DFT results

* Cu2SiSeS2 (Imm2): DFT-r2SCAN E<sub>form</sub> -0.49 eV/atom
* monoclinic CaCr<sub>6</sub>Sn (P2<sub>1</sub>/m): DFT-r2SCAN E<sub>form</sub> 0.04 eV/atom
* V2MoSe6 (P63/mmc): r2SCAN+rVV10 E<sub>form</sub> -0.81 eV/atom
* monoclinic CaCu<sub>3</sub>SnTc<sub>3</sub>O<sub>12</sub> (P2<sub>1</sub>/m): r2SCAN+U E<sub>form</sub> -1.70 eV/atom
* monoclinic CsSr<sub>4</sub>YAs<sub>4</sub> (P2<sub>1</sub>/c): DFT-r2SCAN E<sub>form</sub> -1.23 eV/atom
* wurtzite MnO: DFT-HSE06 E<sub>form</sub> -1.92 eV/atom; vs observed: MnO (cubic, Fm-3m): formation enthalpy = -385.1 kJ/mol, or -1.996 eV/atom (298 K)
* triclinic Ra<sub>6</sub>Bi<sub>2</sub>O<sub>11</sub> (P1): DFT-r2SCAN E<sub>form</sub> -2.21 eV/atom
* monoclinic BiNbO<sub>4</sub> (Cc): DFT-r2SCAN E<sub>form</sub> -2.19 eV/atom